Simulation summary

| Formula | Space group | Method | Volume per atom [Å^3/atom] |
|---|---|---|---|
| AlB$_2$P$_3$ | #156 | PBE | 15 |